Simulation summary

NiAl (110) surface, bare before adsorption, with 8.7 × 10¹⁴ I atoms/cm² adsorbed, removal of one surface atom as NiI2(g), 0.92 nm^2 surface supercell
functional: RPBE//r2SCAN+rVV10
remark: not checked against measurements; a rebuilt layer, which a real surface needn't reach; an upper bound
removal energy (at the easiest site found, with any ligands taken from the surface): 2.44 eV

surface-hydroxylated m-HfO2(-111) (2.3 OH_t and 2.3 OH_br per nm²), surface Hf atom (bonded to 6 O, and to N of the adsorbate; 1.6 Å below the adsorbate-free surface's top heavy atom) beside the adsorbed product of the step O-H* + SiMe2(NMe2)2 → O-SiMe2(NMe2)* + HNMe2, areal coverage of 0.76 per square nanometer
functional: PBEsol ΔSCF on r2SCAN+rVV10 geometries
remark: its lab check passed, but had no case like this; the product may have lower forms; less sure for a transition metal in a compound
core-level Hf 4f7/2 binding-energy shift (relative to the substrate's own line): 0.17 eV

TiN (space group Fm-3m), F trapped at a vacancy of Ti
functional: r2SCAN
remark: not checked against measurements
log10 of the vacancies per host atom needed to trap half of the F (100 °C): -27.6
log10 of the vacancies per host atom needed to trap half of the F (400 °C): -15.8
log10 of the vacancies per host atom needed to trap half of the F (800 °C): -10.4

silicon at the Σ5 [001](310) symmetrical tilt grain boundary in fcc iridium, solute coverage of 1.07 nm⁻²
functional: RPBE
remark: the same calculation in r2SCAN missed its lab check
segregation energy from its most stable site in bulk Ir (negative if bound) (most stable site): -0.89 eV

gas-phase reaction cyclo[C(CH3)(SiCl3)CHCHCHCH] → cyclo[C(CH2)CHCHCHCH] + SiHCl3
functional: optB88-vdW//PBE0-D3(BJ)
remark: the same calculation in ωB97M-V missed its lab check on main-group barriers
activation enthalpy at 298 K (one step): 300.3 kJ/mol

cyclo[CH(SiH)CHCHCHCH] adsorbed on Si-terminated TiSi(210) (axes b < c < a)
functional: r2SCAN+rVV10//rev-vdW-DF2
remark: the same calculation in rev-vdW-DF2 missed its lab check
formation energy (against SiH4(g), CH4(g) and H2(g)): 5.62 eV

gas-phase reaction Rh(MeCp)(chd) → Rh(cyclo[CH2CHCHCHCHCH]) + cyclo[C(CH3)CHCH2CHCH], chd: 1,3-cyclohexadiene
functional: transition-state theory on ωB97M-V//PBE0-D3(BJ) with Lindemann falloff
remark: this method missed its lab check on main-group rates; the saddle lies below the separated products; a ground state's spin is unsure
log10 of the rate constant in s⁻¹ (300 °C, in 100 Pa of N2): -16.0

gas-phase dissociative electron attachment e⁻ + RhH(chd) → RhH⁻ + chd, chd: 1,3-cyclohexadiene
functional: PBE0-D3(BJ)//ωB97X-D3(BJ)
remark: not checked against measurements
thermochemical threshold energy at 0 K: 1.27 eV

nitrogen incorporated in place of oxygen in an amorphous Ga-Zn-O network (Ga-to-Zn ratio of 1 to 5), O site with d(O–Ga) = 1.84 Å and d(O–Zn) = 1.96, 2.06, 2.15 Å in the defect-free cell, ε_F at CBM, μ = ½E(N2) and ½E(O2)
functional: HISS
remark: a learned potential made the glass; not checked against measurements, and a related check on crystals missed; one site in one model
formation energy (charge +1): 6.92 eV
formation energy (charge -1): 3.08 eV

low-density amorphous InGaZnO4 (5.53 g/cm³), In atom (bonded to 5 O at 2.06 to 2.24 Å), quenched structure 6, no defects
functional: LAK on r2SCAN geometries
remark: such values missed their lab check, which had only other elements; a learned potential made the glass
quadrupole coupling C_Q of ¹¹⁵In: 174 MHz

amorphous Si3N4 with 4.3 NH2 and 4.3 NH per nm², dicarbonyl(methylcyclopentadienyl)(nitrosyl)molybdenum adsorbed on a full inhibitor layer of acetic acid (bound by AcOH + NH2* → C2H3O2* + NH3; 4.3 per nm²), 1.16 nm² cell
functional: optB88-vdW//r2SCAN+rVV10
remark: not checked against measurements; one patch of a glass that a learned potential made; the slab has a lower form
molecular adsorption energy (negative if bound): -1.07 eV

orthorhombic (Pca2_1) Hf0.5Zr0.5O2(001) ferroelectric capacitor with Mo-terminated MoN(0001) electrodes at zero bias, 8 cation planes thick, ordered alloy, NiAs-type MoN strained to fit the film, abrupt single-domain model, polarization counted from cubic fluorite, planes counted from the interface that the polarization points away from
functional: r2SCAN+rVV10
remark: not checked against measurements; the electrode is strained by up to 8.1%
density of states at the Fermi level in cation plane 1: 0.047 per eV per cation
density of states at the Fermi level in cation plane 2: 0.0046 per eV per cation
density of states at the Fermi level in cation plane 3: 0.00016 per eV per cation
density of states at the Fermi level in cation plane 4: 1.3e-05 per eV per cation
density of states at the Fermi level in cation plane 5: 4.4e-05 per eV per cation
density of states at the Fermi level in cation plane 6: 0.00043 per eV per cation